Compound; System; Method; Remark; Concentration of defects at which the phonon thermal conductivity at 300 K falls by 10% [cm⁻³]; Concentration of defects at which the phonon thermal conductivity at 300 K falls by 50% [cm⁻³]
3C-SiC; substitutional Mo impurity at the C site (Mo(C)), defect charge +2, Mo in a relaxed off-site position, scattering by free carriers excluded; HSE06 (partly with r2SCAN force constants) + T-matrix and Boltzmann transport; "the same calculation in r2SCAN missed its lab check on dopants that give free carriers; the defect's scattering is probably a little low; may not be converged in the phonon mesh; from a small supercell, whose images affect the defect strongly"; 1.4e+18; 2.6e+19